Simulation summary

[r²SCAN] Ra3(AsO4)2 [R-3m]: valence-band separation Ev1 − Ev2 = 0.00 eV
[r²SCAN] Rb2KMg2H7 [I4/mmm]: valence-band separation Ev1 − Ev2 = 0.18 eV
[r2SCAN+rVV10] Na3Tl3HgCl8 [R-3m, No. 166]: valence-band separation Ev1 − Ev2 = 0.24 eV
[r2SCAN+rVV10] WS8Cl6 [P-1, No. 2]: valence-band separation Ev1 − Ev2 = 0.24 eV